When ScInSeTe₂ (R3m, No. 160) is calculated with rev-vdW-DF2, the E − E(R3̄m order, 0% unlike pairs) is 15.03 meV atom⁻¹.
We ran rev-vdW-DF2 on Bi2Sb2Se3Te3 (R3m) (R3m order with 0% unlike pairs) and found that its E − E(R3̄m order, 0% unlike pairs) is 4.489 meV atom⁻¹.